Simulation summary

Q: What does ωB97M-V/SMD//B3LYP-D4 with no outer waters and a literature proton hydration energy give for the aqueous-phase conversion of [Zr(OH)5(H2O)]⁻ to [Zr(OH)6]²⁻ with release of H⁺ (remark: this method missed its lab check; the method's mean absolute error on like measurements is 4.1 log units)?
A: The acid dissociation exponent at 25 °C is 13.0 and the standard free energy of reaction (ΔG°_r, 25 °C) is 74.1 kJ mol⁻¹.

Task: estimate the transition-state theory on optB88-vdW//r²SCAN+rVV10 result for Si3H8 adsorbed on amorphous Al2O3 with 7.2 OH/nm² (1.11 nm² cell, gas at 10 Pa) (remark: not checked against measurements; includes a surface proton's move; one patch of a glass that a learned potential made; the slab has a lower form).
Answer: log₁₀ of the equilibrium fractional surface coverage of the undissociated molecule at 250 °C, reactions excluded -4.9

Task: estimate the ωB97M(2) with measured sublimation enthalpies result for the reaction MoCl4(g) + 2 H2O(g) → Mo(s) + O2(g) + 4 HCl(g) (remark: the same calculation in ωB97M-V missed its lab check).
Answer: enthalpy of reaction at 298 K 4.56 eV

Q: What does r2SCAN meta-GGA give for antipolar orthorhombic (Pbca) ZrO2 with Gd on 18.8% of the cation sites and compensating vacancies on 4.69% of the O sites (stress-free, one quasi-random Zr26Gd6O61 cell) (remark: not checked against measurements; the antipolar phase is strongly distorted; a more distorted form of the stress-free antipolar phase is lower)?
A: The minimum pseudocubic lattice parameter is 5.121 angstrom, the intermediate-length cell edge in the pseudocubic setting is 5.185 angstrom and the longest pseudocubic lattice constant is 5.286 angstrom.